Simulation summary

CeLi2O6Te (R-3) / HSE06 / theoretical least direct gap: 3.64 eV / theoretical band gap with spin-orbit coupling: 3.53 eV / theoretical least direct gap with spin-orbit coupling: 3.57 eV
apatite-type FO12P3Pb5 / r2SCAN / mean electron mass: 1.50 electron masses
Al3C6Hf4 (P6_3/mmc) / r2SCAN / interband ε2 (0.5 eV): 0.00 / interband ε2 (0.75 eV): 0.00 / interband ε2 (1 eV): 3.1 / interband ε2 (1.25 eV): 20 / interband ε2 (1.5 eV): 14 / interband ε2 (2 eV): 4.6
C14H12MnNO3 (P-1) / HSE06 / theoretical band gap: 3.87 eV
Ac2CaNpO6 (P2_1/c) / r2SCAN+U / energy of formation: -3.60 eV per atom
Cu4NiZn4 (I4/mmm) / r2SCAN / mean Bader charge (Ni): -0.27 e / mean Bader charge (Cu): -0.11 e / mean Bader charge (Zn): 0.18 e
F8TiZn2 (C2/m) / r2SCAN shifted to the HSE06 gap / onset of direct absorption at 1 per μm: 5.94 eV / theoretical onset above band gap: 0.17 eV / onset of direct absorption at 10 per μm: 6.34 eV / direct absorption at 589 nm: 0.00 per μm / efficiency of an ideal solar cell 0.5 μm thick by direct absorption: 0.0 %
RbInH2 (Cmcm) / HSE06 / theoretical least direct gap: 1.52 eV / theoretical band gap with spin-orbit coupling: 1.49 eV
Bi2LaPd (I4/mmm) / r2SCAN+rVV10 / width of hyperbolic range: 0.00 eV / mean interband ε2 from 800 to 2500 nm: 34
MnNi5 (Amm2) / r2SCAN / field gradient Vzz (Mn): 0.54 ×10²¹ V/m² / field gradient's asymmetry (Mn): 0.09 / quadrupole coupling size (Mn): 4.34 MHz / highest NQR line (Mn): 1.30 MHz
Ba2CuAlF9 (P21) / r2SCAN / gap slope with pressure: -19.0 meV/GPa / theoretical gap slope with log volume: 1.11 eV / theoretical least direct gap slope with log volume: 0.78 eV / log moment slope with log volume: 0.00 / hydrostatic bulk modulus: 58.1 GPa
Ca3Rh2Sn7 (Cmmm) / r2SCAN / theoretical band gap: 0.00 eV
S24Zr13 (P-1) / HSE06 / theoretical band gap: 0.00 eV
Ag2LaMg5 (Immm) / r2SCAN / mean Bader basin volume (La): 27.6 Å³ / mean Bader basin volume (Mg): 12.7 Å³ / mean Bader basin volume (Ag): 48.6 Å³
MnMo2O8Rb (C2/m) / r2SCAN+U / volume: 17.6 Å³ per atom
Rh4Ge3Sb (Pm) / r2SCAN / interband ε2 (0.5 eV): 13 / interband ε2 (0.75 eV): 11 / interband ε2 (1 eV): 10 / interband ε2 (1.25 eV): 13 / interband ε2 (1.5 eV): 18 / interband ε2 (2 eV): 22
Ga3PdTa2 (P6_3/mmc) / r2SCAN / unscreened plasma energy of free electrons: 3.19 eV / least unscreened plasma energy over polarisations: 2.74 eV / lowest plasmon: 17.84 eV / sunlight absorbed by an opaque piece: 45 % / daylight through a 10 nm film: 22 % / width of hyperbolic range: 0.00 eV
AgCa3Pd8 (R3m) / r2SCAN / states at the Fermi level per eV per atom of its element (Ca 3d): 0.16 / states at the Fermi level per eV per atom of its element (Pd 4d): 0.57 / states at the Fermi level per eV per atom of its element (Ag 4d): 0.019
Y2Ru5SnB2 (P4/mbm) / r2SCAN / interband ε2 (0.5 eV): 67 / interband ε2 (0.75 eV): 50 / interband ε2 (1 eV): 27 / interband ε2 (1.25 eV): 20 / interband ε2 (1.5 eV): 17 / interband ε2 (2 eV): 13
O3PuV (P2_1/c) / r2SCAN+U / electrons per atom (filled shells, Pu 6d): 1.2 / band centre from the valence band top (filled shells, Pu 6d): -5.18 eV / electrons per atom (filled shells, Pu 5f): 5.2 / band centre from the valence band top (filled shells, Pu 5f): -0.97 eV / electrons per atom (filled shells, V 3d): 3.1 / band centre from the valence band top (filled shells, V 3d): -2.80 eV
DyNiZn (P-62m) / r2SCAN / mean Bader charge (Dy): 1.43 e / mean Bader charge (Ni): -1.07 e / mean Bader charge (Zn): -0.35 e
Ni9Si2Ta (P4/mmm) / r2SCAN / energy of formation: -0.39 eV per atom
AgLa2Pt3Sn4 (P-4m2) / r2SCAN / interband ε2 (3 eV): 10 / interband ε2 (5 eV): 7.3
Ho2RhGe2 (C2/m) / r2SCAN / elastic constant (C44): 58.7 GPa / elastic constant (C55): 61.4 GPa / elastic constant (C66): 60.1 GPa / elastic constant (C15): -1.3 GPa / elastic constant (C25): 10.5 GPa / elastic constant (C35): 10.1 GPa
BiCuGdO4 (I4mm) / r2SCAN+U+rVV10 / electrons per atom (filled shells, Gd 5d): 1.2 / band centre from the valence band top (filled shells, Gd 5d): -3.16 eV / electrons per atom (filled shells, Gd 4f): 7.1 / band centre from the valence band top (filled shells, Gd 4f): -2.53 eV / electrons per atom (filled shells, Bi 6s): 1.8 / band centre from the valence band top (filled shells, Bi 6s): -8.13 eV
C5H8N6O (P-1) / r2SCAN+rVV10 shifted to the HSE06 gap / onset of direct absorption at 1 per μm: 4.23 eV / theoretical onset above band gap: 0.07 eV / onset of direct absorption at 10 per μm: 4.31 eV / direct absorption at 589 nm: 0.00 per μm / efficiency of an ideal solar cell 0.5 μm thick by direct absorption: 0.0 %
MoNi2Pd (Pmmm) / r2SCAN / plasma frequency: 5.39 eV / rms Fermi velocity: 4.16 ×10⁵ m/s / resistivity times mean free path: 7.77 ×10⁻¹⁶ Ω m² / lowest plasma frequency: 4.35 eV / highest plasma frequency: 5.99 eV / resistivity times mean free path along best axis: 6.63 ×10⁻¹⁶ Ω m²
Ag2Ca2Sn3 (Cmcm) / r2SCAN / interband ε2 (3 eV): 16 / interband ε2 (5 eV): 5.5
Al2Ba2Si2Sr (Immm) / r2SCAN / resistivity times mean free path along worst axis: 494 ×10⁻¹⁶ Ω m²
Ag2AuMg3Sc2 (P-4m2) / r2SCAN / permittivity at 633 nm (ε1): -3.7 / permittivity at 633 nm (ε2): 11
O4TaTi (I4_1md) / r2SCAN+U / mean spins with what they induce (Ti): 1 μB
As4HfNi3PdTi2 (Pm) / r2SCAN / nearest neighbours (Ni–As): 2.32 Å / nearest neighbours (Pd–As): 2.44 Å / nearest neighbours (Ti–As): 2.54 Å / nearest neighbours (Hf–As): 2.68 Å